Calculated properties

At the HSE06@PBE level, GeSi2N4 [Cc] (-1% biaxial strain in the (010) plane) shows a computed minimum direct band gap of 4.811 eV.

According to PBE+D3, Sn4CuAu3 [P-3m1] (+2% biaxial strain in the (0001) plane, other dimensions held) has a density of states at the Fermi energy of 0.361 states/eV per atom.

According to rigid-ion Morse (force field), ordered Mg₀.₅Zn₀.₅SiO₃ [Cm] (+0.5% biaxial strain in the (100) plane) has a volume of 10.1 Å^3/atom.

At the GGA-PBEsol level, MgS₂Sr [R3̄m] shows a hole conductivity effective mass (directional harmonic mean) of 0.454 m₀, a G_VRH of 36.23 GPa, a modulus of elasticity (Hill average) of 91.39 GPa, a C11 of 106.2 GPa and a C12 of 42.28 GPa.

At the PET-OMat-S (machine-learned potential) level, ordered Ga₀.₅Al₀.₅N [P3m1] (P3m1 order with 17% unlike pairs) shows a total energy with respect to the P3m1 configuration with 33% unlike-atom pairs of -0.419 meV/atom.

At the r²SCAN level, NiPd₂PtSi₄ [Pm] shows a DOS near E_F (about ±0.2 eV) of 0.276 states/eV per atom.

At the GGA-PBE level, ordered Ge₀.₇₅Si₀.₂₅O₂ [P2] (+3% uniaxial strain along [100]) shows a computed minimum direct band gap of 2.049 eV.

At the GGA-PBE level, CoRu₅ [P3̄m1] shows a net magnetic moment μ of 0.19 Bohr magnetons per atom.